CuIn<sub>5</sub>S<sub>4</sub>Se<sub>4</sub> in P-42m by r2SCAN+rVV10 → CBM effective mass 0.16 m0
FeRu2(CO)6Cl6·3H2O in P-1 by r2SCAN+U+rVV10 → average Fe Bader charge 1.44 e, average Ru Bader charge 1.15 e, average H Bader charge 0.63 e, average C Bader charge 1.12 e, average O Bader charge -1.19 e, average Cl Bader charge -0.59 e
Pu<sub>2</sub>Rb<sub>3</sub>S<sub>6</sub>Sc in C2/m by r2SCAN+rVV10 shifted to the HSE06 gap → calculated absorption onset energy minus bandgap 0.05 eV, direct absorption onset at α = 10 μm⁻¹ 3.20 eV, α at 589 nm (direct transitions only) 0.00 per μm, ideal PCE at 0.5 μm absorber thickness (direct transitions only) 11.0 %
C15H15N3OS in P-1 by r2SCAN+rVV10 → abs(C<sub>Q</sub>) for S 36.1 MHz, highest zero-field quadrupole resonance frequency of the S nuclei 19.3 MHz
HfO<sub>5</sub>Y<sub>2</sub> in P2<sub>1</sub>/c by r²SCAN → hull distance 97 meV atom⁻¹, atomization energy per atom 7.38 eV/atom, ρ<sub>calc</sub> 6.85 g cm⁻³, ΔH<sub>f</sub> (incl. SOC) -3.776 eV/atom
Ag<sub>2</sub>CuLa in C2/c by r²SCAN → reflectivity for light of wavelength 450 nm 45 %, reflectivity for light of wavelength 550 nm 50 %, reflectivity for light of wavelength 633 nm 53 %, reflectivity for light of wavelength 650 nm 52 %
AlAuSe<sub>2</sub> in C2 by r2SCAN+rVV10 shifted to the HSE06 gap → n(0) 2.64, electronic dielectric constant 6.96, refractive index n (λ = 589 nm) 2.84, Δn (long-wavelength limit) 0.357, birefringence at a wavelength of 589 nm 0.439, direct absorption onset at α = 1 μm⁻¹ 2.82 eV
CaNRh in P4/mmm by r²SCAN → Ca 3d projected DOS at the Fermi level (states/eV per Ca atom) 0.16, Rh 4d projected DOS at the Fermi level (states/eV per Rh atom) 0.62, N 2p projected DOS at the Fermi level (states/eV per N atom) 0.29
Sr8PtN4 in R-3m by r2SCAN+rVV10 → L* (CIELAB colour) 58, colour parameter a* 4, CIELAB b* (+ yellow, − blue) -4, C* value in CIELAB color space 5
BRuV in P-62m by r²SCAN → real dielectric function ε<sub>1</sub>(633 nm) 21, imaginary dielectric function ε<sub>2</sub>(633 nm) 29
CaSr<sub>5</sub> in Pmmn by r²SCAN → μ_Ca 0.06 μB
Na2Ca(SO4)2 in C2/c by r²SCAN → CBM effective mass 0.54 m0